## amorphous In-Zn oxide (In:Zn = 1:2), Zn atom (neighbours O at 2.02, 2.06, 2.08 and 2.31 Å; H at 1.65 Å; nearest metal Zn at 3.02 Å; 1.65 Å from the defect) at interstitial H (charge -1; as H on metal; nearest metals Zn at 1.7 Å, Zn at 1.8 Å, In at 2.9 Å, Zn at 3.0 Å and Zn at 3.2 Å)
r²SCAN results
remark: not checked against measurements; a learned potential made the glass; usually not the lowest form at this charge; without the cell's charged background, about 0.2 eV higher per unit of positive charge; with the core hole its sign may differ
initial-state Zn 1s core-level binding energy shift relative to the Zn average in the defect-free film: 0.17 eV
Zn 1s binding energy shift in the initial-state approximation, relative to the same atom without the defect: -0.24 eV